DFT results

crystal, symmetry, method, result
SnTiO3, Amm2, DFT-PBEsol, lowest optical phonon at the zone centre (negative if imaginary) -54.27 cm⁻¹; mean electronic relative permittivity 7.685; long-wavelength refractive index (mean over directions) 2.772
Li2AgP, P63/mmc, DFT-PBE, lowest optical phonon at the zone centre (negative if imaginary) 33.34 cm⁻¹